Crystal  Case  Theory  Remark  Oxygen-17 quadrupolar coupling C_Q [MHz]  η (EFG)
InGaZnO4 quenched into the amorphous state at 270 K ps⁻¹  O atom (bonded to 1 In, 1 Ga and 1 Zn; 2.97 Å from the defect) at interstitial H (charge +1; as a hydroxyl; nearest metals Zn at 2.5 Å, Ga at 2.6 Å, In at 2.6 Å, Zn at 2.9 Å and In at 3.1 Å)  DFT-r2SCAN  such values missed their lab check; a learned potential made the glass  -3.73  0.78